Computed values

Crystal & Symmetry & Case & Functional & Remark & Polaron binding energy [eV] & Level energy relative to the VBM (E − E_VBM) [eV] & Distortion energy E_dist [eV] & Activation energy for hopping [eV] \\
\hline
zirconium pyrophosphate (ZrP2O7) & Pnnm, orthorhombic & self-trapped hole & DFT (r2SCAN) & The perfect crystal gains by a distortion that a defect or a carrier set off in another calculation, so it is probably unstable at 0 K, and these numbers are for the undistorted form & 0.89 & 2.38 & 1.46 & 0.44 \\